[LDA] Y4In3Cu in Im-3m: average volume per atom = 23.5 Å³ per atom
[LDA] Sc2Ge2Se2S3 in P3m1: CBM effective mass = 0.34 mₑ